Computed values

We ran RPBE on the (001) facet of HfCuGeAs (space group P4/nmm) (slab: large) and found that its E_ads(H) from RPBE is -0.30 eV, its E_ads(Cl) from RPBE is -1.06 eV and its hydrogen adsorption energy minus chlorine adsorption energy calculated with the RPBE functional is 0.75 eV. We ran RPBE on the (103) facet of SrNi₅P₂ (space group Immm) and found that its E_ads(H) from RPBE is -0.58 eV, its E_ads(S) from RPBE is -1.84 eV and its hydrogen adsorption energy minus sulfur adsorption energy calculated with the RPBE functional is 1.26 eV. We ran RPBE on the (001) facet of CeNi₃In₆ (space group Pmmn) and found that its E_ads(H) from RPBE is -0.32 eV, its E_ads(S) from RPBE is -2.30 eV and its hydrogen adsorption energy minus sulfur adsorption energy calculated with the RPBE functional is 1.98 eV. We ran RPBE on the (20-1) facet of Zr₃CoSi₃ (space group C2/m) and found that its E_ads(H) from RPBE is -0.58 eV, its *OH adsorption energy ΔE from RPBE is -1.666 eV and its RPBE-calculated ΔE_ads(H) − ΔE_ads(OH) is 1.09 eV. We ran RPBE on SrCuSn₂ (space group Cmcm) and found that its E_ads(H) from RPBE is 0.21 eV. When the (10-10) surface of wurtzite ZnO (space group P63mc) is calculated with RPBE (remark: relaxed again to a volume 8% larger than its try's), the E_ads(H) from RPBE is 0.18 eV. When the (112) facet of Ni₄PdPt₃ (space group P4/mmm) is calculated with RPBE, the E_ads(H) from RPBE is -0.35 eV. We ran RPBE on the (001) surface of Cu2CdSnTe4 (space group I-42m) (remark: relaxed again to a volume 9% larger than its try's) and found that its E_ads(H) from RPBE is 1.02 eV, its *OH adsorption energy ΔE from RPBE is 1.28 eV and its RPBE-calculated ΔE_ads(H) − ΔE_ads(OH) is -0.26 eV. When the (11-2) facet of ordered Ta₂.₅Nb₀.₅C₂ (space group C2/m) is calculated with RPBE, the E_ads(H) from RPBE is -1.10 eV. We ran RPBE on the (001) surface of Pd13Se2 (space group P-1) and found that its E_ads(H) from RPBE is -0.35 eV, its E_ads(S) from RPBE is -1.13 eV and its hydrogen adsorption energy minus sulfur adsorption energy calculated with the RPBE functional is 0.77 eV. When the (021) facet of Cu₃InSb₂ (space group Cmcm) is calculated with RPBE (remark: relaxed again to a volume 9% larger than its try's), the E_ads(H) from RPBE is 0.30 eV. We ran RPBE on the (0001) surface of MnFe5Ge3 (space group P-31m) and found that its E_ads(H) from RPBE is -0.08 eV, its E_ads(Cl) from RPBE is -1.23 eV and its hydrogen adsorption energy minus chlorine adsorption energy calculated with the RPBE functional is 1.14 eV. When the (31-1) facet of Hf₄BN₂ (space group C2/m) (slab: large) is calculated with RPBE, the E_ads(H) from RPBE is -0.65 eV. We ran RPBE on the (001) facet of YMn₂GeSi (space group I4mm) and found that its E_ads(H) from RPBE is -0.36 eV, its E_ads(S) from RPBE is -2.95 eV and its hydrogen adsorption energy minus sulfur adsorption energy calculated with the RPBE functional is 2.59 eV. We ran RPBE on the (211) facet of BaPd₂P₄ (space group I4/mmm) and found that its E_ads(H) from RPBE is 0.16 eV. When the (010) surface of Mg2Rh3In (space group Cmmm) (slab: large) is calculated with RPBE, the E_ads(H) from RPBE is -0.81 eV, the *CO adsorption energy ΔE from RPBE is -2.16 eV and the RPBE-calculated ΔE_ads(H) − ΔE_ads(CO) is 1.35 eV.